Simulation summary

r²SCAN predicts that Lu replacing Sc (Lu$_\text{Sc}$) (14-fold site) in Sc$_4$PtPd$_2$Zn in R$\bar{3}$m, no. 166 (substitution level 1/16) has a substitution energy of 0.00 eV.

r²SCAN predicts that La substituting for Ba (7-fold site) in Ba2SnBi2 in Cc (1 in 12) has a substitution energy of 0.51 eV.

HSE predicts that Ti substituting for Sc (site 1 of 3) in Sc3ZrGe2C2 in P3m1 (1 in 12) has a substitution energy of -0.35 eV.

GGA-PBEsol gives Si replacing O (Si$_\text{O}$) in rock-salt CaO in Fm$\bar{3}$m, no. 225 (substitution level 1/16) a substitution energy of 10.62 eV.

r2SCAN+rVV10 gives Sb substituting for Ti in SrTiO3 in Imma (1 in 6) a substitution energy of 6.46 eV.

r²SCAN predicts that Bi replacing Te (Bi$_\text{Te}$) in a sheet of Te$_2$SeO$_7$ (substitution level 1/8) has a substitution energy of 0.53 eV.

GGA-PBEsol gives Cd replacing In (Cd$_\text{In}$) (8-fold site) in La$_3$Zn$_8$In$_3$ in C2/m, no. 12 (substitution level 1/6) a substitution energy of 0.16 eV.

optB88-vdW gives Si replacing Ge (Si$_\text{Ge}$) (next to 4 Ni, 1 Pd and 4 Pt) in PdPtNi$_2$Ge$_2$ in P4mm, no. 99 (substitution level 1/8) (remark: doubtful: it includes the strain energy of another functional's geometry) a substitution energy of -0.65 eV.

HSE predicts that Cd replacing Zn (Cd$_\text{Zn}$) (site 1 of 2) in Sr$_2$Zn$_2$As$_3$ in C2/m, no. 12 (substitution level 1/12) has a substitution energy of 0.21 eV.

r2SCAN-L gives Cu substituting for Si in HfNi2Si2 in I4/mmm (1 in 10) (remark: doubtful: it includes the strain energy of another functional's geometry) a substitution energy of 1.65 eV.

HSE gives Ge replacing Al (Ge$_\text{Al}$) in AlB$_2$As$_3$ in I$\bar{4}$m2, no. 119 (substitution level 1/9) a substitution energy of 2.00 eV.

HSE predicts that Lu replacing Ti (Lu$_\text{Ti}$) in cubic TiS$_2$ (substitution level 1/16) (remark: doubtful: it includes the strain energy of another functional's geometry) has a substitution energy of -0.08 eV.

HSE gives Li replacing Cu (Li$_\text{Cu}$) in Pt$_7$Cu in Fm$\bar{3}$m, no. 225 (substitution level 1/4) a substitution energy of -1.39 eV.

r2SCAN+SOC gives La replacing Sr (La$_\text{Sr}$) (site 2 of 2) in BaSr$_2$Cu in R3m, no. 160 (substitution level 1/14) a substitution energy of 0.14 eV.

GGA-PBEsol predicts that In replacing Cd (In$_\text{Cd}$) in CdHg$_3$STe$_3$ in R3m, no. 160 (substitution level 1/4) has a substitution energy of 0.45 eV.

WC predicts that Ta substituting for Hf in Hf2Cr3Mn in R-3m (1 in 8) (remark: doubtful: it includes the strain energy of another functional's geometry) has a substitution energy of 0.07 eV.

TM gives Sn replacing Zn (Sn$_\text{Zn}$) in Mg$_5$Zn$_3$ in P6$_3$/mcm, no. 193 (substitution level 1/12) (remark: doubtful: it includes the strain energy of another functional's geometry) a substitution energy of -0.19 eV.

rVV10 gives Sb replacing Se (Sb$_\text{Se}$) (site 2 of 3) in ZrMoSe$_3$Te in P3m1, no. 156 (substitution level 1/12) a substitution energy of 1.40 eV.

SevenNet-l3i5 (machine-learned potential) gives Mn replacing Sc (Mn$_\text{Sc}$) in ScTe in P6$_3$/mmc, no. 194 (substitution level 1/16) a substitution energy of 1.45 eV.

r2SCAN+SOC predicts that Sr substituting for Ca in CaMg3 in P63/mmc (1 in 12) (remark: doubtful: it includes the strain energy of another functional's geometry) has a substitution energy of 0.22 eV.

r²SCAN predicts that Ga replacing Si (Ga$_\text{Si}$) (next to 4 Hf, 2 Si and 3 Zr) in HfZrSi$_2$ in Amm2, no. 38 (substitution level 1/12) has a substitution energy of 0.24 eV.

GGA-PBEsol predicts that Mn replacing Rh (Mn$_\text{Rh}$) in RhTeBr in P3m1, no. 156 (substitution level 1/9) (remark: doubtful: it includes the strain energy of another functional's geometry) has a substitution energy of 0.03 eV.

MACE-MPA-0 (machine-learned potential) predicts that S replacing O (S$_\text{O}$) in Y$_6$In$_2$CO in Fm$\bar{3}$m, no. 225 (substitution level 1/4) has a substitution energy of 3.19 eV.

TM gives Sb replacing Se (Sb$_\text{Se}$) (site 4 of 6) in ZrSn$_4$S$_4$Se$_6$ in P3m1, no. 156 (substitution level 1/18) (remark: doubtful: it includes the strain energy of another functional's geometry) a substitution energy of 1.69 eV.

r2SCAN+rVV10 gives Ni replacing Mn (Ni$_\text{Mn}$) (3-fold site) in Mn$_3$ZnC$_2$ in P6$_3$/mmc, no. 194 (substitution level 1/24) (remark: doubtful: it includes the strain energy of another functional's geometry) a substitution energy of 0.80 eV.

AM05 predicts that Sb substituting for As in Al3BP3As in Pmm2 (1 in 4) (remark: doubtful: it includes the strain energy of another functional's geometry) has a substitution energy of 1.29 eV.

HSE06+D3(BJ) predicts that Sb replacing Nb (Sb$_\text{Nb}$) (site 1 of 3) in Nb$_2$SSe$_3$ in P$\bar{6}$m2, no. 187 (substitution level 1/12) has a substitution energy of 4.29 eV.

BLYP gives Zn substituting for Si in CaRh2GaSi in I4mm (1 in 5) (remark: doubtful: it includes the strain energy of another functional's geometry) a substitution energy of 1.05 eV.

GGA-PBEsol gives Ni replacing Co (Ni$_\text{Co}$) (site 1 of 2) in RuCo$_2$CuAl$_4$ in P4/mmm, no. 123 (substitution level 1/8) a substitution energy of -0.21 eV.

GGA-PBEsol gives Co replacing Fe (Co$_\text{Fe}$) (site 2 of 4) in TaNb$_2$Fe$_8$Al in P3m1, no. 156 (substitution level 1/24) (remark: doubtful) a substitution energy of -0.03 eV.

r²SCAN predicts that Ga replacing Ge (Ga$_\text{Ge}$) (site 4 of 6) in SnGe$_3$ in P$\bar{6}$m2, no. 187 (substitution level 1/36) has a substitution energy of 0.17 eV.

HSE predicts that F replacing O (F$_\text{O}$) in BaAuO$_2$ in P6$_3$/mmc, no. 194 (substitution level 1/16) (remark: doubtful: the cells may be in different spin or electronic states, so their differences needn't come from the stated change) has a substitution energy of -3.38 eV.